{"formula": "LiSrCuClF5", "sg": "P1", "xc": "r2SCAN", "crystallographic density Dx [g cm⁻³]": 3.711, "avg. NN distance rNN [Å]": 2.007, "cell parameter a [Å]": 5.260, "b-axis lattice constant [Å]": 5.282, "length of lattice vector c [Å]": 5.414, "average distance between F and its 2 nearest neighbours [Å]": 1.960}
{"formula": "Li4BrCl3", "sg": "Amm2", "xc": "r2SCAN", "remark": "doubtful", "directionally averaged hole effective mass (harmonic mean) [mₑ]": 1.549}
{"formula": "InGaNBi", "sg": "Pm", "xc": "rev-vdW-DF2", "remark": "doubtful: it includes the strain energy of another functional's geometry", "enthalpy of formation [eV atom⁻¹]": 0.06}
{"formula": "intermetallic BaCaZn", "sg": "I4mm", "xc": "PBEsol", "near-Fermi-level density of states (DOS, window half-width ≈ 0.2 eV) [states/eV per atom]": 0.935, "avg. Fermi velocity vF [10⁵ m/s]": 3.817, "G_VRH [GPa]": 13.91, "Hill-averaged Young's modulus [GPa]": 34.00, "elastic tensor component C11 [GPa]": 40.25, "elastic tensor component C12 [GPa]": 11.00}
{"formula": "intermetallic MnNi7", "sg": "Fm-3m", "case": "-2.25% biaxial strain in the (001) plane", "xc": "HSE06", "remark": "doubtful: the cells may be in different spin or electronic states, so their differences needn't come from the stated change", "near-Fermi-level density of states (DOS, window half-width ≈ 0.2 eV) [states/eV per atom]": 0.415, "electron spin polarization in an energy window around EF [%]": -42.84, "largest single-site spin moment (m_max) [μ_B]": 3.932, "total energy per atom referenced to zero strain [meV per atom]": 4.196, "mean biaxial stress (tension positive) [GPa]": -5.109}
{"formula": "CuGaS2 (copper gallium sulfide)", "sg": "P6_3/mmc", "xc": "SevenNet-l3i5 (machine-learned potential)", "lowest optical-branch frequency at the BZ center (negative for an imaginary mode) [1/cm]": 16.30}
{"formula": "HfNbC (hafnium niobium carbide)", "sg": "R3m", "xc": "SCAN", "near-Fermi-level density of states (DOS, window half-width ≈ 0.2 eV) [states/eV per atom]": 0.620, "avg. Fermi velocity vF [10⁵ m/s]": 4.081}
{"formula": "NbB4 (niobium boride)", "sg": "Immm", "xc": "r2SCAN", "lowest optical-branch frequency at the BZ center (negative for an imaginary mode) [1/cm]": 312.4}
{"formula": "Sb2Se2ICl", "sg": "C2/m", "xc": "r2SCAN+rVV10", "directionally averaged hole effective mass (harmonic mean) [mₑ]": 0.719}
{"formula": "Ca2ZnTe3 (calcium zinc telluride)", "sg": "P-3m1", "xc": "PET-MAD-S 1.6 (machine-learned potential)", "atomic volume [Å³/atom]": 29.5}
{"formula": "ScAlGe", "sg": "P-62m", "xc": "PBEsol", "room-temperature resistivity [micro-ohm cm]": 89.2}
{"formula": "Ta2V3C2N3", "sg": "P-6m2", "xc": "MACE-MPA-0 (machine-learned potential)", "enthalpy of formation [eV atom⁻¹]": -0.68}
{"formula": "NbTiN (niobium titanium nitride)", "sg": "P31m", "case": "on the lattice of NbVN", "xc": "HSE06", "calculated band-gap energy [eV]": 0.00}
{"formula": "RbCsMgBrCl3", "sg": "I4mm", "xc": "r2SCAN+D3(BJ)", "directionally averaged hole effective mass (harmonic mean) [mₑ]": 3.039}
{"formula": "K2ScF5 (potassium scandium fluoride)", "sg": "P4/mmm", "xc": "r2SCAN+D3(BJ)-ATM", "remark": "doubtful", "directionally averaged hole effective mass (harmonic mean) [mₑ]": 4.103}
{"formula": "Hf2SnPbO8 (hafnium tin lead oxide)", "sg": "C2", "xc": "revTPSS", "remark": "doubtful", "directionally averaged hole effective mass (harmonic mean) [mₑ]": 2.586}
{"formula": "CuBTeSe", "sg": "Cc", "xc": "PBE0", "atomic volume [Å³/atom]": 19.2}
{"formula": "CsLiMgS2 (cesium lithium magnesium sulfide)", "sg": "C2/m", "xc": "MACE-MPA-0 (machine-learned potential)", "enthalpy of formation [eV atom⁻¹]": -1.37}
{"formula": "YbMn2Sb2", "sg": "P-3m1", "xc": "MACE-MPA-0 (machine-learned potential)", "remark": "without LO-TO splitting", "top zone-centre optical mode [1/cm]": 153}
{"formula": "Cu3AsSe4", "sg": "P-43m", "xc": "PET-OMat-S (machine-learned potential)", "lowest optical-branch frequency at the BZ center (negative for an imaginary mode) [1/cm]": 52.74}
{"formula": "CsNa2TlCl4", "sg": "P2/m", "xc": "HSE06", "me* [mₑ]": 0.63}
{"formula": "NbZn2", "sg": "Immm", "case": "on the lattice of NbPd2", "xc": "HSE06", "remark": "without LO-TO splitting", "top zone-centre optical mode [1/cm]": 223}
{"formula": "BaSrW2O8 (barium strontium tungsten oxide)", "sg": "I-4", "xc": "PBEsol", "atomic volume [Å³/atom]": 15.4}
{"formula": "Sr6Pb2SO", "sg": "Fm-3m", "xc": "r2SCAN", "crystallographic density Dx [g cm⁻³]": 5.197, "avg. NN distance rNN [Å]": 2.847, "cell parameter a [Å]": 10.81, "average distance between O and its 6 nearest neighbours [Å]": 2.569, "average distance between S and its 6 nearest neighbours [Å]": 2.836}
{"formula": "intermetallic AgCo7", "sg": "P4/mmm", "xc": "r2SCAN+rVV10", "magnetic moment per atom [μ_B/atom]": 1.61}
{"formula": "NaLi3Te2 (sodium lithium telluride)", "sg": "P-4m2", "xc": "r2SCAN", "calculated band-gap energy [eV]": 3.05}
{"formula": "KZn4Sb3", "sg": "P4/mmm", "xc": "MS0", "calculated band-gap energy [eV]": 0.00}
{"formula": "ZrSn2S3Se3", "sg": "P3m1", "xc": "LDA", "atomic volume [Å³/atom]": 23.0}
{"formula": "Li2InAlSe4 (lithium indium aluminum selenide)", "sg": "I-4", "xc": "rSCAN", "directionally averaged hole effective mass (harmonic mean) [mₑ]": 0.656}
{"formula": "intermetallic Zn4GaAl", "sg": "Pmmm", "xc": "SG4", "enthalpy of formation [eV atom⁻¹]": 0.02}
{"formula": "Ba3GeS5", "sg": "P-43m", "xc": "MACE-MPA-0 (machine-learned potential)", "B0 [GPa]": 41}
{"formula": "intermetallic La3In2Ga", "sg": "P-3m1", "case": "+0.75% uniaxial strain along [11-20]", "xc": "PBEsol", "near-Fermi-level density of states (DOS, window half-width ≈ 0.2 eV) [states/eV per atom]": 0.628, "total energy per atom referenced to zero strain [meV per atom]": 0.297, "uniaxial stress (+ tensile, − compressive) [GPa]": 0.430}